Simulation summary

* Ga2In2NSb3 (No. 166): SevenNet-0 (machine-learned potential) (remark: without LO-TO splitting) highest Γ-point phonon frequency 134 cm⁻¹
* bcc Sn: mBEEF electronic density of states near the Fermi level (within about 0.2 eV) 0.541 states/eV per atom, average vF 15.86 10⁵ m/s